Simulation summary

RPBE on r2SCAN geometries run on Si(111), with one H on each top Si atom, recoil ejection of H from the surface, kick 25° from the outward normal at a random open azimuth to the H atom, which has 1 H-Si bond to the surface and is outermost, 1.15 nm² cell at 0 K (remark: the same calculation in r2SCAN missed its lab check on differences between elements' cohesive energies) finished: vertical dissociation energy for removing a neutral hydrogen atom at fixed geometry = 3.36 eV
PBEsol on r2SCAN geometries run on reconstructed clean monoclinic HfO2(001) after O → 2 F replacement at a density of 0.9 per nm², recoil ejection of F from the surface, fluorine at the very top of the slab, attached through 2 F–Hf bonds, recoiling perpendicularly outward, 0 K, 1.06 nm² cell (remark: not checked against measurements) finished: vertical dissociation energy for removing a neutral fluorine atom at fixed geometry = 7.62 eV
PBEsol on r2SCAN geometries run on initially clean TiN(100) with 11.2/nm² of its N exchanged for O, recoil ejection of Ti from the surface, Ti atom 0.88 Å below the topmost atom, with 5 Ti-O bonds to the surface, recoil along the outward surface normal, 0.71 nm² cell, 0 K (remark: not checked against measurements; the free atom's calculated spin isn't the real one's) finished: vertical dissociation energy for removing a neutral titanium atom at fixed geometry = 7.37 eV